DFT results

When interstitial Na in Ta4N5 (space group I4/m) is calculated with DFT (r2SCAN), the Na Bader charge is 0.82 e, the atomic magnetic moment of sodium is 0 Bohr magnetons, the Ω$_{rel}$ is 5.4 Å3 and the minimum Na-N distance is 2.21 angstrom.
We ran DFT (r2SCAN) on Na substituted at the Ni position in non-crystalline Ni$_{50}$Zr$_{50}$ (site-averaged) (remark: a learned potential made the glass) and found that its net Bader charge of Na is 0.66 e, its Bader volume of Na is 7.8 Å3, its local moment on the Na atom is 0 Bohr magnetons and its NN distance around Na is 2.67 angstrom.
We ran DFT (r2SCAN) on diffusion of interstitial Na in MoC (space group P-6m2, No. 187) and found that its net atomic charge of Na from Bader analysis, lowest-energy state is 0.66 e, its Na magnetic moment in the lowest-energy configuration is 0 Bohr magnetons, its ΔV$_{rel}$ (ground state) is 14.0 Å3, its shortest Na-C distance in the lowest-energy state is 1.92 angstrom and its shortest Na-Mo distance in the lowest-energy state is 2.31 angstrom.
When interstitially incorporated Na in amorphous Ru$_{70}$Ta$_{30}$ (initial guess: largest voids, structure relaxed, mean across sites) is calculated with DFT (r2SCAN) (remark: a learned potential made the glass), the Bader charge of Na at the saddle point of the lowest-barrier hop is 0.72 e, the Bader atomic volume of Na at the saddle point of the lowest-barrier jump is 6.8 Å3, the local magnetic moment of Na at the transition state of the lowest-barrier jump is 0 Bohr magnetons and the distance from Na to its nearest atom at the easiest hop's saddle is 2.52 angstrom.